First-principles data

Cu(cyclo[CH2CH2CHCHCH2CHCHCH]) adsorbed on Al/Cu-terminated η2-CuAl(001) (axes b < c < a)
functional: RPBE//rev-vdW-DF2
remark: the same calculation in rev-vdW-DF2 missed its lab check
formation energy with Cu(s), CH$_4$(g) and H$_2$(g) as reference states: 10.04 eV

H adatom on Al/Ni-terminated NiAl(110) pre-dosed with CH$_2$CHCH$_2$ at 3.2 nm⁻², surface cell area 0.94 nm²
functional: RPBE//rev-vdW-DF2
remark: the same calculation in rev-vdW-DF2 missed its lab check on clean surfaces; the layer rearranges into a lower form than its reference
reaction energy of formation from gaseous H$_2$: -0.24 eV
weakening of adsorption relative to the clean surface (positive if weaker): -0.06 eV

chlorine interstitial in melt-quenched amorphous InGaZnO$_4$ (3 K/ps), at a site where it relaxes in charge state -1 to a chloride ion with Cl–Zn bond lengths of 2.47, 2.59 and 2.83 Å, Fermi level at the CBM, relative to ½Cl$_2$
functional: HSE06 (relaxed in HSE06)
remark: a learned potential made the glass; not checked against measurements; one site in one model; includes a lasting rearrangement of the glass
formation energy in charge state -1: -0.73 eV

SiH$_3$SiHSiH$_3$ adsorbed on the CH$_2$CHCH$_2$-precovered (3.4 nm⁻²), Co/Si-terminated CoSi(100) surface, surface cell area 1.17 nm²
functional: RPBE//rev-vdW-DF2
remark: the same calculation in rev-vdW-DF2 missed its lab check on clean surfaces; the layer rearranges into a higher form than its reference, and a lower one may exist
reaction energy of formation from gaseous SiH$_4$ and gaseous H$_2$: 0.79 eV
weakening of adsorption relative to the clean surface (positive if weaker): 2.95 eV

substitutional F on the O site in amorphous In-Ga-O (In:Ga = 1:1), relative to half a molecule each of F$_2$ and O$_2$, electron chemical potential at the CBM, O site with original nearest neighbours Ga at 1.88, 1.90 Å and In at 2.18 Å
functional: r2SCAN
remark: a learned potential made the glass; not checked against measurements; one site in one model; a lower form exists; may include the glass's own relaxation; it settled at another place or with other bonds
formation energy in charge state +1: -1.05 eV

PF$_2$ adsorbed on the Rh (100) facet
functional: RPBE//rev-vdW-DF2
remark: the same calculation in rev-vdW-DF2 missed its lab check
energy of formation from HF(g), PH$_3$(g) and H$_2$(g): -2.19 eV

Ir(C2H4)2Cp adsorbed on Ir(100)
functional: r²SCAN+rVV10//rev-vdW-DF2
remark: the same calculation in rev-vdW-DF2 missed its lab check
formation energy (against Ir(C2H4)2Cp(g)): -2.00 eV
formation energy with Ir(s), CH$_4$(g) and H$_2$(g) as reference states: 9.94 eV

interstitial H near the orthorhombic HfO$_2$(100)/amorphous Al$_2$O$_3$ interface, 1.5 Å into the orthorhombic HfO2 from interface 1, bonded to 1 Hf + 1 O at charge +1, bonded to 2 Hf at charge -1, Fermi level at the VBM of orthorhombic HfO2, against H2 molecules
functional: HISS
remark: one site in one model; the H stays a proton, with its electrons on the stack's own atoms; not checked against measurements
defect formation energy in charge state 0: 2.68 eV

carbon adatom on Si-terminated TaSi$_2$(10-12) bearing 15.7 preadsorbed Si atoms per square nanometre, surface cell area 1.53 nm²
functional: rev-vdW-DF2
remark: this method missed its lab check on clean surfaces; the surface itself rearranges; the layer rearranges into a lower form than its reference; an adsorbed state may be short-lived; the layer has a lower arrangement that the search missed; the layer is metastable
reaction energy of formation from gaseous CH$_4$ and gaseous H$_2$: 1.95 eV

O interstitial defect near the HfO$_2$–GaN(0001) interface, 1.0 Å into the amorphous HfO2 from interface 1, the Ga face, (0001), of GaN against HfO2, bonded to 2 Ga + 1 N at charge +2, bonded to 1 Ga + 2 Hf at charge -2, Fermi level at the VBM of GaN, against O2 molecules
functional: HISS
remark: one site in one model; includes a wider rearrangement of the stack; the defect moves or rebonds away from this site; not converged with the cell's size; not checked against measurements
defect formation energy in charge state -2: 3.10 eV

Al(CH3)2 adsorbed on Al/Rh-terminated RhAl(110) precovered with 7.9 CH3 per nm², 1.01 nm² cell
functional: rev-vdW-DF2
remark: this method missed its lab check on clean surfaces
formation energy with Al(s), CH$_4$(g) and H$_2$(g) as reference states: 1.15 eV
weakening of adsorption relative to the clean surface (positive if weaker): 1.27 eV

H interstitial near the interface between Al$_2$O$_3$ and In-terminated InP(001), 0.3 Å into the InP from interface 2, the lower cation-terminated (001) face of InP against Al2O3, bonded to 1 O at charge +1, bonded to 1 O at charge -1, Fermi level at the VBM of InP, against H2 molecules
functional: HSE06
remark: one site in one model; the H stays a proton, with its electrons on the stack's own atoms; not converged with the cell's size; not checked against measurements
defect formation energy in charge state -1: 1.80 eV

Cl_i in a-In-Ga-Zn-O (In:Ga:Zn = 2:1:2), mean over sites, E$_F$ = E$_{CBM}$, vs. ½Cl$_2$
functional: r2SCAN
remark: a learned potential made the glass; not checked against measurements
formation energy in charge state -1: -0.83 eV

Al/Ru-terminated RuAl(110) with adsorbed CH$_3$C(CH)C(CH)CH$_3$
functional: r²SCAN+rVV10//rev-vdW-DF2
remark: the same calculation in rev-vdW-DF2 missed its lab check; the slab's lower magnetic state isn't used
reaction energy of formation from gaseous CH$_4$ and gaseous H$_2$: 5.08 eV

N/Ti-terminated TiN(100) with adsorbed TiO
functional: r²SCAN+rVV10//rev-vdW-DF2
remark: the same calculation in rev-vdW-DF2 missed its lab check
formation energy with Ti(s), H$_2$O(g) and H$_2$(g) as reference states: -0.71 eV

atomic H adsorbed on Al-terminated Al3Ti(110) precovered with 8.6 CH3 per nm², 1.4 nm² cell
functional: rev-vdW-DF2
remark: this method missed its lab check on clean surfaces; the surface itself rearranges; the layer rearranges into a lower form than its reference; the layer is metastable
reaction energy of formation from gaseous H$_2$: -0.29 eV
weakening of adsorption relative to the clean surface (positive if weaker): -0.13 eV